First-principles data

According to PBEsol, MoOs (space group P-6m2) has a mean atomic volume of 14.5 Å³/atom.